* interstitial H near the interface of Al2O3 on Al0.25Ga0.75N(0001), 4.6 Å into the amorphous Al2O3 from interface 2, the N face, (000-1), of Al0.25Ga0.75N against Al2O3, bonded to 1 O at charge +1, bonded to 1 Al at charge -1: TASK (remark: one site in one model; a metastable level in HSE06; the same calculation in HSE06 missed its lab check) (0/-1) charge transition level above the VBM of Al₀.₂₅Ga₀.₇₅N 0.76 eV
* interstitial H near the interface of Si3N4 on the polar faces of Al0.25Ga0.75N, 5.7 Å into the amorphous Si3N4 from interface 2, the N face, (000-1), of Al0.25Ga0.75N against Si3N4, bonded to 1 N at charge +1, bonded to 1 Si at charge -1: HISS (remark: one site in one model; one charge is only metastable; its rebonding leaves an atom further out short of a bond; the H stays a proton, with its electrons on the stack's own atoms; the same calculation in HSE06 missed its lab check) (+1/0) charge transition level above the VBM of Al₀.₂₅Ga₀.₇₅N 4.97 eV
* interstitial O near the interface of SiO2 on the polar faces of Al0.25Ga0.75N, 2.4 Å into the Al0.25Ga0.75N from interface 2, the N face, (000-1), of Al0.25Ga0.75N against SiO2, bonded to 2 Al + 2 Ga at charge +2, bonded to 2 Al + 1 Ga at charge -2: HSE06 (remark: one site in one model; includes a wider rearrangement of the stack; not converged with the cell's size; an unsure charge correction; this method missed its lab check) (0/-2) charge transition level above the VBM of Al₀.₂₅Ga₀.₇₅N 2.46 eV, E_c − E(0/-2), Al₀.₂₅Ga₀.₇₅N 1.26 eV, (0/-2) charge transition level above the VBM of amorphous SiO₂ 3.36 eV, energy from the 0/-2 transition level up to the amorphous SiO₂ CBM 4.11 eV